First-principles data

According to LDA, a substitutional hydrogen impurity at the oxygen site (H_O) in ilmenite CdSnO₃ (1-in-24 replacement) has a computed widest gap near the Fermi level of 1.494 eV and a computed gap between filled and empty levels of 0.000 eV. In the lab, undoped CdSnO3 (ilmenite, R-3) shows a band gap of 3.07 eV.
According to r2SCAN, BaCuO₆I (space group P312, #149) has a computed widest gap near the Fermi level of 2.088 eV and a computed gap between filled and empty levels of 1.108 eV.
At the AM05+U level, Zn substituting for Ga (6-fold site) in YSc5Ga2N8 (space group Cm) (1 in 6) shows a computed widest gap near the Fermi level of 0.602 eV and a computed gap between filled and empty levels of 0.000 eV.
According to r2SCAN+D4, a substitutional oxygen impurity at the sulfur site (O_S) (site 1 of 2) in MgCu₂SiS₃Se (space group Cm, #8) (1-in-15 replacement) has a computed widest gap near the Fermi level of 1.806 eV and a computed gap between filled and empty levels of 1.806 eV.
According to HSE06, a substitutional silicon impurity at the boron site (Si_B) (next to 2 N) in B₅N₂P₂As (space group I-4m2, #119) (1-in-25 replacement) has a computed widest gap near the Fermi level of 0.278 eV and a computed gap between filled and empty levels of 0.000 eV.
At the HISS level, a substitutional tellurium impurity at the sulfur site (Te_S) in Pd₂AgS₃ (space group P-3m1, #164) (1-in-18 replacement) shows a computed widest gap near the Fermi level of 0.754 eV and a computed gap between filled and empty levels of 0.754 eV.
At the HISS level, a substitutional gold impurity at the copper site (Au_Cu) in stannite Cu₂CdSnSe₄ (space group I-42m, #121) (1-in-10 replacement) shows a computed widest gap near the Fermi level of 1.102 eV and a computed gap between filled and empty levels of 1.102 eV. In experiments on undoped Cu2CdSnSe4 (stannite, I-42m), the band gap is 0.94 eV (300 K, direct, average or recommended value).
At the HSE06 level, BaGa₂Se₂Te₂ (space group Cccm, #66) shows a computed widest gap near the Fermi level of 1.880 eV and a computed gap between filled and empty levels of 1.880 eV.